Simulation summary

With r2SCAN, we obtain for Fe3Al2B2 (Cmmm) an elastic constant (C44) of 131 GPa, an elastic constant (C55) of 160 GPa and an elastic constant (C66) of 143 GPa.

With r2SCAN, we obtain for Ca14Si19 (R-3c) an elastic constant (C11) of 120 GPa, an elastic constant (C12) of 32.8 GPa, an elastic constant (C13) of 28.2 GPa, an elastic constant (C33) of 132 GPa, an elastic constant (C44) of 37.1 GPa and an elastic constant (C14) of -2.9 GPa.

With r2SCAN, we obtain for Zr2GaSn (P21/m) an elastic constant (C44) of 114 GPa, an elastic constant (C55) of 52.9 GPa, an elastic constant (C66) of 50.1 GPa, an elastic constant (C15) of -24.7 GPa, an elastic constant (C25) of 14.5 GPa and an elastic constant (C35) of -6.2 GPa.

With r2SCAN, we obtain for Sc3PdGa3Ge2 (P-62m) an elastic constant (C11) of 138 GPa, an elastic constant (C12) of 92.7 GPa, an elastic constant (C13) of 69.1 GPa, an elastic constant (C33) of 184 GPa and an elastic constant (C44) of 75.1 GPa.

Calculations on Tb8Rh5C12 (C2/m) with r2SCAN yield an elastic constant (C46) of 9.3 GPa.

With r²SCAN+rVV10, we obtain for Ag2Ga2TeSe3 (C2) an elastic constant (C46) of -4.6 GPa.

With r2SCAN, we obtain for Nb4BSe5 (C2/m) an elastic constant (C46) of -7.7 GPa.

Calculations on zinc monoarsenide (Cm) with r2SCAN yield an elastic constant (C46) of 13.3 GPa.

Calculations on Sc3CoBi (P21/m) with r2SCAN yield an elastic constant (C11) of 103 GPa, an elastic constant (C12) of 58.9 GPa, an elastic constant (C13) of 41.8 GPa, an elastic constant (C22) of 83.8 GPa, an elastic constant (C23) of 45.4 GPa and an elastic constant (C33) of 106 GPa.

With r²SCAN+rVV10, we obtain for Ba5As2OSe (Cmc21) an elastic constant (C11) of 68.7 GPa, an elastic constant (C12) of 25.7 GPa, an elastic constant (C13) of 29.7 GPa, an elastic constant (C22) of 46.1 GPa, an elastic constant (C23) of 16.0 GPa and an elastic constant (C33) of 46.6 GPa.

Calculations on BaMgIn11 (C2/m) with r2SCAN yield an elastic constant (C44) of 8.5 GPa, an elastic constant (C55) of 5.8 GPa, an elastic constant (C66) of 8.9 GPa, an elastic constant (C15) of -3.4 GPa, an elastic constant (C25) of -1.8 GPa and an elastic constant (C35) of 1.9 GPa.

With r²SCAN+rVV10, we obtain for SrRuGe (P4/nmm) an elastic constant (C11) of 152 GPa, an elastic constant (C12) of 45.2 GPa, an elastic constant (C13) of 30.3 GPa, an elastic constant (C33) of 46.0 GPa, an elastic constant (C44) of 26.6 GPa and an elastic constant (C66) of 68.4 GPa.

Calculations on Sr4AgTi3O12 (Im-3m) with r2SCAN yield an elastic constant (C11) of 278 GPa, an elastic constant (C12) of 118 GPa and an elastic constant (C44) of 97.8 GPa.

With r²SCAN+rVV10, we obtain for C22H32N2O11 (P1) an elastic constant (C44) of 6.1 GPa, an elastic constant (C55) of 6.4 GPa, an elastic constant (C66) of 6.4 GPa, an elastic constant (C14) of -0.9 GPa, an elastic constant (C15) of 0.9 GPa and an elastic constant (C16) of -0.9 GPa.

With r2SCAN, we obtain for LiAlSi4O10 petalite an elastic constant (C11) of 180 GPa, an elastic constant (C12) of 5.2 GPa, an elastic constant (C13) of 56.4 GPa, an elastic constant (C22) of 92.8 GPa, an elastic constant (C23) of 2.6 GPa and an elastic constant (C33) of 133 GPa.

Calculations on lead-tin yellow type I (Pb2SnO4) (P42/mbc) with r2SCAN yield an elastic constant (C11) of 64.5 GPa, an elastic constant (C12) of 62.0 GPa, an elastic constant (C13) of 32.9 GPa, an elastic constant (C33) of 147 GPa, an elastic constant (C44) of 19.3 GPa and an elastic constant (C66) of 36.6 GPa.

Calculations on SrPdCuZn2 (Imm2) with r2SCAN yield an elastic constant (C44) of 17.0 GPa, an elastic constant (C55) of 14.0 GPa and an elastic constant (C66) of 10.8 GPa.

Calculations on AgCd2GaSe4 (Cm) with r²SCAN+rVV10 yield an elastic constant (C46) of -1.1 GPa.

Calculations on TaBSe (R-3m) with r²SCAN+rVV10 yield an elastic constant (C11) of 293 GPa, an elastic constant (C12) of 65.9 GPa, an elastic constant (C13) of 18.0 GPa, an elastic constant (C33) of 78.4 GPa, an elastic constant (C44) of 20.8 GPa and an elastic constant (C14) of 1.4 GPa.

With r²SCAN+rVV10, we obtain for Rb2SnAs2 (Ibam) an elastic constant (C11) of 33.2 GPa, an elastic constant (C12) of 16.3 GPa, an elastic constant (C13) of 10.5 GPa, an elastic constant (C22) of 39.3 GPa, an elastic constant (C23) of 5.7 GPa and an elastic constant (C33) of 53.8 GPa.

Calculations on ScAu2Zn2Ga (P-3m1) with r2SCAN yield an elastic constant (C11) of 168 GPa, an elastic constant (C12) of 99.3 GPa, an elastic constant (C13) of 68.4 GPa, an elastic constant (C33) of 141 GPa, an elastic constant (C44) of 1.7 GPa and an elastic constant (C14) of 2.6 GPa.

With r2SCAN, we obtain for Mo3Al2GeSi3 (C2) an elastic constant (C44) of 135 GPa, an elastic constant (C55) of 120 GPa, an elastic constant (C66) of 154 GPa, an elastic constant (C15) of 2.9 GPa, an elastic constant (C25) of -2.8 GPa and an elastic constant (C35) of 6.8 GPa.

Calculations on YSc2MgRh4 (R-3m) with r2SCAN yield an elastic constant (C11) of 206 GPa, an elastic constant (C12) of 99.1 GPa, an elastic constant (C13) of 99.5 GPa, an elastic constant (C33) of 197 GPa, an elastic constant (C44) of 59.5 GPa and an elastic constant (C14) of 4.1 GPa.

Calculations on Ba4VN4 (P-1) with r2SCAN yield an elastic constant (C11) of 79.1 GPa, an elastic constant (C12) of 24.8 GPa, an elastic constant (C13) of 35.8 GPa, an elastic constant (C22) of 66.0 GPa, an elastic constant (C23) of 32.6 GPa and an elastic constant (C33) of 63.0 GPa.